Computed values

orthorhombic TeSeO4 (Pmc21, orthorhombic) was studied in HSE06+D3(BJ), where its calculated energy gap equals 4.77 eV.